crystal, case, theory, remark, result
RhH(CO)4* → Rh(CO)4* + H* on Rh(111), -, harmonic transition-state theory on rev-vdW-DF2, this method missed its lab check on barriers; a bond is so stretched that an adsorbate may be little more than its pieces; it probably has a faster way to split, log10 of the forward rate constant in s⁻¹ at 200 °C 12.8; log10 of the forward rate constant in s⁻¹ at 300 °C 12.8; log10 of the forward rate constant in s⁻¹ at 400 °C 12.9
the reaction Al(CH3)2Cl* → Al(CH3)Cl* + CH3* on Al/Ni-terminated NiAl(110) precovered with 3.2 PF3 per nm², 0.94 nm² cell, harmonic transition-state theory on r2SCAN+rVV10//rev-vdW-DF2, "the same calculation in rev-vdW-DF2 missed its lab check on clean surfaces' barriers; it may split as it lands; may be too fast, as any rise to the separated fragments isn't counted", log10 of the forward rate constant in s⁻¹ at 200 °C 10.0; log10 of the forward rate constant in s⁻¹ at 300 °C 10.4; log10 of the forward rate constant in s⁻¹ at 400 °C 10.7
CH3CH2I(ad) → CH2CH2I(ad) + H(ad) on Cp/Mo(110) (Cp precoverage 2.3 × 10¹⁴ cm⁻²), 1.75 nm² cell, harmonic transition-state theory on optB88-vdW//rev-vdW-DF2, the same calculation in rev-vdW-DF2 missed its lab check on clean surfaces' barriers; the saddle is mainly another motion than the bond's breaking; further bonds break past the saddle, log10 of the forward rate constant in s⁻¹ at 200 °C 12.1; log10 of the forward rate constant in s⁻¹ at 300 °C 12.1; log10 of the forward rate constant in s⁻¹ at 400 °C 12.1
the reaction Ir(C2H4)2(Cp)* → Ir(C2H4)2* + (Cp)* on Ir(211) precovered with 7.7 NH per nm², 1.82 nm² cell, harmonic transition-state theory on r2SCAN+rVV10//rev-vdW-DF2, "the same calculation in rev-vdW-DF2 missed its lab check on clean surfaces' barriers; an adsorbate's ring lies on the surface, and has nearly left its metal; may be too fast, as any rise to the separated fragments isn't counted", log10 of the forward rate constant in s⁻¹ at 200 °C 11.6; log10 of the forward rate constant in s⁻¹ at 300 °C 11.9; log10 of the forward rate constant in s⁻¹ at 400 °C 12.2
elementary step CH3CH(CH3)OH* ⟶ CH3CH(CH2)OH* + H* on a Ru(0001) surface precovered with 4-isopropyltoluene at 0.6 nm⁻², "1.59 nm² cell, cymene: p-cymene", harmonic transition-state theory on r2SCAN+rVV10//rev-vdW-DF2, "the same calculation in rev-vdW-DF2 missed its lab check on clean surfaces' barriers; may be too fast, as any rise to the separated fragments isn't counted", log10 of the forward rate constant in s⁻¹ at 200 °C 6.5; log10 of the forward rate constant in s⁻¹ at 300 °C 7.5; log10 of the forward rate constant in s⁻¹ at 400 °C 8.2
the reaction Cu(Me-amd)* → Cu* + Me-amd* on Al-terminated θ-CuAl2(001) precovered with 6.8 CH3 per nm², "1.46 nm² cell, Me-amd: N,N'-dimethylacetamidinate", harmonic transition-state theory on rev-vdW-DF2, "this method missed its lab check on clean surfaces' barriers; the surface itself rearranges; the layer rearranges into a higher form than its reference, and a lower one may exist; the saddle has no imaginary mode on a rigid slab; may be too fast, as any rise to the separated fragments isn't counted", log10 of the forward rate constant in s⁻¹ at 200 °C 9.9; log10 of the forward rate constant in s⁻¹ at 300 °C 10.2; log10 of the forward rate constant in s⁻¹ at 400 °C 10.5
reaction Ni(CH2CHCH2)(Cp)* → Ni(Cp)* + CH2CHCH2* on Al-terminated Ni2Al3(10-11), -, harmonic transition-state theory on r2SCAN+rVV10//rev-vdW-DF2, the same calculation in rev-vdW-DF2 missed its lab check on barriers, log10 of the forward rate constant in s⁻¹ at 200 °C 8.7; log10 of the forward rate constant in s⁻¹ at 300 °C 9.4; log10 of the forward rate constant in s⁻¹ at 400 °C 9.9; base-10 logarithm of the per-site reverse rate constant in s⁻¹ at 300 °C and unit coverages -21.6; log₁₀ of the surface reaction probability per collision from the gas phase at 300 °C 0.0